Calculated properties

Calculations on gaseous Mg(tBu)2 (name: bis(tert-butyl)magnesium) with ωB97M-V//ωB97X-D3(BJ) yield a carbon 2p content of the orbital vacated by vertical electron removal of 70 %, a hydrogen 1s content of the orbital vacated by vertical electron removal of 20 %, a carbon 2s content of the orbital vacated by vertical electron removal of 6 %, a proportion of the orbital losing an electron on vertical ionization that is not described by the free atoms' occupied shells of 5 % and a root-mean-square radius of the orbital emptied on vertical ionisation of 2.6 Å.
With r2SCAN+rVV10, we obtain for the band of the O-H stretch of OH bonded to Hf and Si (one mode per cell) at the reacting site before the step Hf-O-H* + TiCl4 → Hf-O-TiCl3* + HCl (earlier: HfCl4 binds at O-H and loses Cl as HCl, then H2O replaces the grafted group's Cl with OH, releasing HCl (three times)) on low-cristobalite SiO₂(101) (single-silanol coverage: 4.9 nm⁻²) (slab model with a cell area of 1.6 nm²) (remark: not checked against measurements) an absolute IR intensity A per cell (E-field perpendicular to the surface) of 15 km/mol.